1. Zr in place of Hf at the 180° domain wall on (010) in polar orthorhombic (Pca21) Hf0.5Zr0.5O2, with the tetragonal pattern kept and the polar layers in register, cations ordered in planes that alternate along c, at +1% biaxial strain across the polar axis, charge 0, defect at (0, 0, 0) of the non-polar parent's cell, one defect per 53 Å² of wall, wall moving with oxygen staying in its cation tetrahedron: r2SCAN on r2SCAN+rVV10 geometries (remark: not checked against measurements) barrier to the wall stepping through the defect in the more favorable direction 0.147 eV, activation energy of the single wall step that crosses the defect, taken in the harder direction 0.172 eV, overall energy barrier for the domain wall to pass the defect, easier direction 0.222 eV, overall DW propagation barrier across the defect site (harder direction) 0.223 eV, domain-wall motion barrier without the defect, for the same wall area 0.203 eV
2. substitutional Sc on the Al site with a paired N vacancy at the 180° domain boundary on the (11-20) plane in wurtzite AlN, the armchair inversion boundary, charge +1, defect at (0.333, 0.667, 0) and (0.333, 0.667, -0.5) of the non-polar parent's cell, one defect per 107 Å² of wall, wall moving held flat: r2SCAN+rVV10 (remark: not checked against measurements; uncorrected for its images' field, which can attract the wall) barrier to the wall stepping through the defect in the more favorable direction 1.654 eV, activation energy of the single wall step that crosses the defect, taken in the harder direction 1.679 eV, overall energy barrier for the domain wall to pass the defect, easier direction 2.217 eV, overall DW propagation barrier across the defect site (harder direction) 2.471 eV
3. La(Zr) substitutional point defect at the 180° domain wall with (010) wall plane in FE orthorhombic Pca2_1 ZrO2, with the tetragonal pattern reversed and the polar layers in register, which is locally Pbca, charge -1, defect at (0, 0, 0) of the non-polar parent's cell, one defect per 54 Å² of wall, wall moving with oxygen crossing the cation plane: PBEsol on r2SCAN+rVV10 geometries (remark: not checked against measurements; uncorrected for its images' field, which can attract the wall) barrier to the wall stepping through the defect in the more favorable direction 0.651 eV, activation energy of the single wall step that crosses the defect, taken in the harder direction 0.726 eV, overall energy barrier for the domain wall to pass the defect, easier direction 0.736 eV, overall DW propagation barrier across the defect site (harder direction) 0.809 eV
4. F(O) substitutional point defect at the 180° domain wall with (100) wall plane in FE orthorhombic Pca2_1 Hf0.5Zr0.5O2, with the tetragonal pattern reversed and the polar layers in register, cations ordered in planes that alternate along c, charge +1, defect at (0.25, 0.75, 0.25) of the non-polar parent's cell, 3-fold O site, one defect per 51 Å² of wall, wall moving with oxygen crossing the cation plane: PBEsol on r2SCAN+rVV10 geometries (remark: not checked against measurements; uncorrected for its images' field, which can attract the wall) barrier to the wall stepping through the defect in the more favorable direction 0.007 eV, activation energy of the single wall step that crosses the defect, taken in the harder direction 0.278 eV, overall energy barrier for the domain wall to pass the defect, easier direction 0.394 eV, overall DW propagation barrier across the defect site (harder direction) 0.408 eV